molecule with the structural formula F3Si-OSiH3 | OrbMol (a learned potential, on PBE0 structures) | Si-O bond energy 6.170 eV | reaction energy with an F atom -0.641 eV
HF2Si-OSiH3 | OrbMol (a learned potential, on PBE0 structures) | Si-O bond energy 6.092 eV | reaction energy with an F atom -0.701 eV
F3Si-OCH3 | CCSD(T) (PySCF, jul-cc-pV(D+d)Z) | Si-O bond energy 5.015 eV | reaction energy with an F atom -1.508 eV
molecule with the structural formula H2FSi-OH | OrbMol (a learned potential, on PBE0 structures) | Si-O bond energy 5.659 eV | reaction energy with a CF radical -2.158 eV